DFT results

Ac2Au3Al4Sn (space group P-4m2); r2SCAN; bare plasma frequency ω_pl 4.33 eV; Fermi-surface rms average of v_F 6.85 ×10⁵ m/s; resistivity–mean free path product (ρλ) 18.7 ×10⁻¹⁶ Ω m²; lowest Drude plasma frequency 2.80 eV; ħω_p (max) 4.91 eV; resistivity–mean free path product along the best axis 14.7 ×10⁻¹⁶ Ω m²
PrPd₂O₄ (space group I4₁/a, tetragonal); r2SCAN; bare plasma frequency ω_pl 2.20 eV; Fermi-surface rms average of v_F 1.95 ×10⁵ m/s; resistivity–mean free path product (ρλ) 25.5 ×10⁻¹⁶ Ω m²; lowest Drude plasma frequency 0.56 eV; ħω_p (max) 2.67 eV; resistivity–mean free path product along the best axis 17.8 ×10⁻¹⁶ Ω m²